Simulation summary

- quartz (silicon dioxide) (P3_221, #154), oxygen self-interstitial complexed with a germanium-on-silicon substitution (O_i–Ge_Si), q = 0, point group C1: DFT (r2SCAN) bond length O-O (at the defect) 1.478 Å, net spin moment 0 μB